DFT results

We ran PBE on a free-standing 2D crystal of PtPdSe2S2 (remark: doubtful) and found that its ionization potential is 5.68 eV. When an Ag_Ir center in LaIrSi3 (I4mm, tetragonal) (on 1 of 5 sublattice sites) is calculated with r2SCAN, the lattice parameter a is 4.328 Å, the cell parameter along the c axis is 9.813 Å, the average bond length at the dopant site (5 nearest neighbors) is 2.543 Å and the change in average atomic volume is 1.340 %. When a (010)-oriented surface of Ti2HfCN2 (Imm2, orthorhombic) (6.5 Å thick film) is calculated with PBE (remark: doubtful: it includes the strain energy of another functional's geometry), the surface formation energy is 1.38 J/m2. When a (001)-oriented surface of germanium antimonide (Fm-3m, cubic) (11.4 Å thick film) is calculated with MS2, the calculated band gap Eg is 0.00 eV.